DFT results

crystal, system, functional, minimum Si-Ir distance [Å], Si solute Bader net charge [e], solute-induced expansion normal to the boundary (relative to the clean boundary) [Å]
Si at the Σ11 (113)[1-10] symmetric tilt grain boundary in fcc Ir, "replacing Ir, 1.17 solute atoms per nm²", r²SCAN, 2.44, 1.15, -0.02